According to LAK on r2SCAN geometries, a Ga atom (neighbours O at 1.83, 1.86 and 1.89 Å; H at 1.54 Å; nearest metal Ga at 3.06 Å; 1.54 Å from the defect) at interstitial H (charge -1; as H on metal; nearest metals Ga at 1.5 Å and In at 3.3 Å) in a-InGaZnO₄ (low density, 4.75 g/cc) (remark: such values missed their lab check; a learned potential made the glass; usually not the lowest form at this charge) has a C_Q(⁷¹Ga) of -29.3 MHz and a η (EFG) of 0.58.
At the transition-state theory on optB88-vdW//r2SCAN+rVV10 level, the reaction O-H* + Mo(NtBu)2(NMe2)2 → O-Mo(NtBu)2(NMe2)* + HNMe2 (Mo(NtBu)2(NMe2)2 = bis(tert-butylimido)bis(dimethylamido)molybdenum) at a full inhibitor layer of bis(dimethylamino)dimethylsilane (bound by SiMe2(NMe2)2 + H* → SiC4H12N* + C2H7N; 2.1 per nm²) on OH-terminated amorphous SiO₂ (4.1 OH nm⁻²) (1.45 nm² cell, gas at 10 Pa) (remark: not checked against measurements; from a constrained structure, not a true saddle; one patch of a glass that a learned potential made; the slab has a lower form; with estimated vibrations) shows a log10 of net reaction events per site per second at 150 °C, disregarding competing reactions of -6.6, a log10 of net reaction events per site per second at 250 °C, disregarding competing reactions of -6.9 and a log10 of net reaction events per site per second at 350 °C, disregarding competing reactions of -7.1.
According to DFT (r2SCAN), substitutional magnesium on the gallium site in β-gallium oxide [C2/m, #12] (on the 4i site with 6 O neighbours at a mean 2.00 Å) has a net atomic charge of Mg from Bader analysis, defect charge state -1 of 1.76 e.
According to r2SCAN-D4//ωB97X-D3(BJ), the gas-phase dissociative ionization e⁻ + Ru(dmae)2 → Ru(dmae) + dmae⁺ (rearranged) + 2 e⁻ (dmae: 2-dimethylaminoethoxo) (remark: not checked against measurements; a ground state's spin is unsure) has a thermodynamic threshold energy at 0 K of 10.12 eV.
According to LAK on r2SCAN geometries, a Ga atom (bonded to 4 O and 1 H; to 4 O without the defect; 2.15 Å from the defect) at interstitial H (charge -1; as H on metal; nearest metals In at 1.8 Å, In at 2.0 Å, Ga at 2.1 Å, In at 2.6 Å and In at 3.5 Å) in amorphous In-Ga-Zn-O (In:Ga:Zn = 4:2:3) (remark: such values missed their lab check; a learned potential made the glass; usually not the lowest form at this charge) has a C_Q(⁷¹Ga) of -7.0 MHz.
According to scalar-relativistic r2SCAN, a pair of neutral Sr and Ta atoms in vacuum (lowest electronic state found) has an ε_HOMO(R = 0.8 Å) of -4.58 eV, an ε_HOMO(R = 0.9 Å) of -4.42 eV, an ε_HOMO(R = 1 Å) of -4.80 eV, an ε_HOMO(R = 1.1 Å) of -4.08 eV, an ε_HOMO(R = 1.2 Å) of -4.35 eV and an ε_HOMO(R = 1.3 Å) of -3.61 eV.
According to DFT (r2SCAN), an O atom (bonded to 1 In and 3 Zn; 3.80 Å from the defect) at an O vacancy holding two H (charge +2; as one H on metal and a hydroxyl; the missing O was bonded to 4 Zn; nearest metals Zn at 2.0 Å, Zn at 2.3 Å, Zn at 2.3 Å, Zn at 2.3 Å and Zn at 3.5 Å) in amorphous In-Ga-Zn-O (In:Ga:Zn = 1:1:4) (remark: not checked against measurements; a learned potential made the glass; without the cell's charged background, about 0.2 eV higher per unit of positive charge; with the core hole its sign may differ) has an O 1s binding energy shift in the initial-state approximation, relative to the O mean in the pristine film of 0.39 eV and a change in the atom's initial-state O 1s binding energy on introducing the defect of -0.04 eV.
According to RPBE//rev-vdW-DF2, atomic P adsorbed on Si-terminated IrSi(011) (axes b < a < c) (1.57 nm² cell) (remark: not checked against measurements; lies above a mixture of thinner and denser layers in rev-vdW-DF2) has an E_f per adsorbate at 2.5 nm⁻² (average, referenced to PH₃(g) and H₂(g)) of -0.54 eV and an E_f per adsorbate at 12.7 nm⁻² (average, referenced to PH₃(g) and H₂(g)) of -0.30 eV.
According to r2SCAN+rVV10, a surface Ni atom (bonded to 6 Al and 4 Ni, and to Cl of the adsorbate; 0.2 Å below the adsorbate-free surface's top heavy atom; one of 3 alike) beside reacted WCl6 (split into Cl4W (on Al and Ni) and 2 × Cl (on Al and Ni)) on bare NiAl(110) (coverage 1.08 per nm²) (remark: other products may be lower) has a smallest bond length d(Ni–Al) of 2.38 Å, a longest Ni–Al bond length of 2.64 Å, a min. Ni-Ni bond distance of 2.77 Å, a longest Ni–Ni bond of 2.88 Å and a Ni–Cl bond length to the adsorbate of 2.37 Å.
At the optB88-vdW//rev-vdW-DF2 level, AlBrI on Al/Sc-terminated Al₃Sc(111) (remark: the same calculation in rev-vdW-DF2 missed its lab check) shows a ΔE_form (ref. Al(s), HBr(g), HI(g), H₂(g)) of -3.58 eV.
According to LC-ωPBE-D3(BJ)/SMD//B3LYP-D4, the rupture of the Si–O linkage of Si(OH)₂F-OH by HF acting together with H₃O⁺ in water (3 further explicit waters, etchant at 1 mol/L, its parts already together, associative path) (remark: this method missed its lab check) has a free energy of activation ΔG_act (25 °C, max. rise from reactants or any prior minimum) of 51.4 kJ/mol and a common logarithm of the transition-state theory (TST) rate per bond per second with 1 molar pre-associated etchant at 25 °C of 3.8.
According to r2SCAN+rVV10, one Ne atom in amorphous-phase Si₃N₄ (at one cell's bottleneck, in a ring of 5 Si and 5 N atoms, centred 1.28 Å from the nearest atom of the undisturbed glass, closest contact Ne to Si 2.08 Å, at the transition state) (remark: a learned potential made the glass; bonds of the glass change) has a maximum guest harmonic frequency in the frozen-host approximation of 540 cm-1 and a 2nd highest harmonic normal-mode frequency of the gas species with the glass network fixed of 330 cm-1.
According to r2SCAN+rVV10, Hf₀.₅Zr₀.₅O₂ in the polar orthorhombic Pca2_1 structure with Al replacing 12.5% and Ge replacing 6.25% of the cations, charge-balanced by vacancies on 3.12% of the O sites (stress-free, one quasi-random Hf13Zr13Al4Ge2O62 cell, single domain, axis 1 the long one and 3 along the polarization as counted from fluorite) (remark: the polar phase is strongly distorted) has a frozen-ion piezoelectric constant e33 of 0.39 C/m2, an internal-strain term of e33 of -2.10 C/m2 and an elastic constant C33 without internal-strain relaxation of 426 GPa.
According to HSE06-D3//r2SCAN+rVV10, SiMe3(OMe) adsorbed on 4H-SiC(0001), with one OH on each top Si atom (coverage 1.02 per nm², intact) (remark: not checked against measurements; an idealized termination) has an energy of adsorption, negative when adsorption is favorable of -0.55 eV.
According to PBEsol on r2SCAN geometries, Hf solute atom at an Rh lattice site, coherent TB on (111), in cubic rhodium [Fm3̄m, #225] (remark: not checked against measurements) has an E_seg at the site nearest the fault plane, negative for binding of -0.047 eV and a ΔE_seg (most favorable site near the fault, negative = segregation favored) of -0.123 eV.
At the r2SCAN+rVV10//rev-vdW-DF2 level, H2 adsorbed on Ru(0001) precovered with 11.8 O per nm² (1.02 nm² cell) (remark: the same calculation in rev-vdW-DF2 missed its lab check on clean surfaces; a stray imaginary mode, so a lower structure may lie near) shows an E_ad (negative = bound) of -0.08 eV.
According to DFT (r2SCAN), Sb on Y's site in cubic Y2O3 [Ia-3] (charge +2, on the Y site with 6 O at 2.28 Å) has a mean Bader charge per atom for 6 O atoms lying 2.0 Å from the defect center of -1.39 e, a mean Bader charge per atom for 6 Y atoms lying 3.5 Å from the defect center of 2.20 e and a mean Bader charge per atom for 3 Y atoms lying 4.0 Å from the defect center of 2.20 e.
According to RPBE//r2SCAN+rVV10, the reaction SiMe3(NMe2) → C5H14NSi* + H* (by C-H scission; SiMe3(NMe2) = (dimethylamino)trimethylsilane) on clean Pt(111) (1.07 nm² cell) (remark: r2SCAN+rVV10 missed its lab check on barriers; its electronic state is in doubt) has an E_TS − E_IS, with the adsorbed state as initial state (IS) of 0.87 eV and a transition-state level, with the zero of energy at the separated reactants of 1.43 eV.
At the r2SCAN+rVV10 level, tetragonal (P42/nmc) Hf₀.₅Zr₀.₅O₂:Mg with Mg at a cation-site fraction of 3.12% and compensating V_O at an O-site fraction of 1.56% (clamped to the polar phase's (111) plane at -3% biaxial strain, in its own lowest orientation, one quasi-random Zr16Hf15MgO63 cell) (remark: the tetragonal cell is distorted, and is tetragonal only on average) shows an effective coordination of Mg atoms of 4.5, a d_mean(Mg), bond length of 2.040 Å, an effective coordination of Hf atoms of 6.3, a d_mean(Hf), bond length of 2.113 Å, an effective coordination of Zr atoms of 6.4 and a d_mean(Zr), bond length of 2.136 Å.
According to transition-state theory on RPBE with r2SCAN+rVV10's prefactor, a single Co adatom on Cu(111) (remark: the same calculation in r2SCAN+rVV10 missed its lab check on barriers; only a scale, as the barrier is under 3 kT) has a per-path rate constant for hopping in the lowest-barrier direction at 25 °C of 4.1e+11 s⁻¹, a per-path rate constant for hopping in the lowest-barrier direction at 100 °C of 5.7e+11 s⁻¹, a per-path rate constant for hopping in the lowest-barrier direction at 250 °C of 8.3e+11 s⁻¹ and a per-path rate constant for hopping in the lowest-barrier direction at 400 °C of 1e+12 s⁻¹.
At the HSE06 + transition-state theory with a kT/h prefactor level, Si_2O≡Si dangling bond near the interface in Si(001)/SiO₂/HfO₂ (0.5 Å into the Si from interface 4, the lower (001) face of Si against SiO2, total charge 0, reaction: Si-H + H2S → Si-SH + H2) (remark: one path at one site in one model; not checked against measurements) shows an order of magnitude, log10(k/s⁻¹), of the forward rate with zero-point vibrational energy correction at 125 °C of -6.8 and an order of magnitude, log10(k/s⁻¹), of the forward rate with zero-point vibrational energy correction at 400 °C of 1.5.
At the ωB97M-V//ωB97X-D3(BJ) level, gaseous GeMe2(NMe2) (name: (dimethylamido)dimethylgermanium) shows an energy of the relaxed cation relative to the cation at the neutral geometry of -1.05 eV and a ΔE for anion relaxation from the neutral equilibrium structure of -0.65 eV.
According to ωB97M-V//ωB97X-D3(BJ), gaseous SnCl4(NHMe2) (name: tetrachloro(dimethylamine)tin) (remark: not checked against measurements) has a vertical IE of 10.75 eV, an adiabatic ionization energy (cation is a weakly bound complex of fragments) of 8.63 eV, an electron affinity (vertical) of 0.77 eV, an EA_ad of 2.09 eV and an anion vertical electron detachment energy (VEDE) of 3.14 eV.
At the r2SCAN+rVV10 on rescaled rev-vdW-DF2 geometries level, C diffusion toward the bulk at the Mo(110) surface (1.8 C atoms/nm², from its most stable site on the surface to that up to 2.15 Å deep) shows an energy barrier for the entire pathway, neglecting zero-point vibrational energy of 1.80 eV.
According to ωB97M-V//ωB97X-D3(BJ), gaseous SeH(SiH3) (name: hydrido(silyl)selenium) has a Se 4p character of the vertically ionized orbital of 92 %, a H 1s character of the vertically ionized orbital of 7 % and an RMS radius of the orbital vacated by vertical ionization of 1.6 Å.
At the HSE06//r2SCAN+rVV10 level, InP (110) surface, bare before adsorption, with 16.3 × 10¹⁴ H atoms/cm² adsorbed (1.47 nm² cell) (remark: a rebuilt layer, which a real surface needn't reach; r2SCAN+rVV10 missed its lab check on level shifts) shows a valence band maximum of the slab's upper half relative to vacuum of -4.64 eV and a conduction band edge of the slab's upper half on the absolute (vacuum) scale of -2.13 eV.
According to DFT (r2SCAN), an O atom (bonded to 2 In and 1 Ga; 2.70 Å from the defect) at interstitial H (charge -1; as a hydroxyl; nearest metals In at 2.4 Å, In at 2.7 Å, In at 2.7 Å, In at 2.8 Å and In at 3.0 Å) in amorphous In-Ga-O with In:Ga = 1:2 (remark: such values missed their lab check; a learned potential made the glass; it may ionize in a larger cell; metals trap two of the electrons, and in HSE06 such forms are almost never as stable as charge +1; includes a lasting rearrangement of the glass) has a C_Q(¹⁷O) of 5.11 MHz and a η (EFG) of 0.35.
According to DFT (LDA), m-ZrO₂ (P21/c) (clamped to the polar phase's (111) plane at +3% biaxial strain, in its own lowest orientation) (remark: not checked against measurements) has a ⟨ε^S⟩, static relative permittivity of 21.1, a clamped out-of-plane static dielectric constant, long axis tilted ~55° and 2-fold axis ~55° from the film normal, the normal lying within the obtuse angle of 21.2, an orientationally averaged ε_∞ of 5.45, a smallest principal component of the clamped static dielectric tensor of 17.3, a second-largest principal static permittivity at constant strain of 22.2 and a largest principal static dielectric constant at fixed strain of 23.8.
At the hybrid DFT (HSE06) level, a Hf atom (bonded to 8 O at 2.10 to 2.38 Å; 5.0 Å into the amorphous HfO2 from the interface) in a stack of HfO₂/Ge(001) interface (remark: one small model of the interface) shows a q_Hf (IAO, ground state) of 1.56 e.
At the r2SCAN+rVV10 level, the reaction O-H* + Ru(EtCp)2 → O-Ru(EtCp)* + EtCpH (Ru(EtCp)2 = bis(ethylcyclopentadienyl)ruthenium) at a full inhibitor layer of aniline (bound by aniline + OH* → C6H6N* + H2O; 4.2 per nm²), less one molecule per cell, on OH-terminated amorphous HfO₂ (6.7 OH nm⁻²) (1.19 nm² cell) (remark: not checked against measurements; one patch of a glass that a learned potential made) shows a ΔE_r for forming the adsorbed products from the non-interacting reactants of 0.72 eV and a ΔE, separated reactants → separated products of 1.60 eV.
According to rev-vdW-DF2, the band of the rock of CH3 bonded to C (mixed with the C-C stretch of CH3 bonded to C; rock of CH3 bonded to N; the 4th highest in wavenumber of 4 such; 2 modes per cell) at the reacting site after the step Si-H* + Hf(NEtMe)4 → Si-Hf(NEtMe)3* + HNEtMe on dimerized Si(100) slab (2×1 reconstruction, one terminal H per dimer atom) (1.2 nm² cell) (remark: not checked against measurements; the product may have lower forms) has an IR intensity per cell with the field normal to the surface of 5.3 km/mol.
At the r2SCAN+rVV10 level, a free-standing (110)-cut membrane of rutile-structured TiO₂ (P42/mnm) comprising 6 cationic layers (2×1 cell, bare) (remark: not checked against measurements; these methods wrongly put other TiO2 phases below rutile) shows an energy above the bulk P42/mnm rutile phase of 173.1 meV per cation.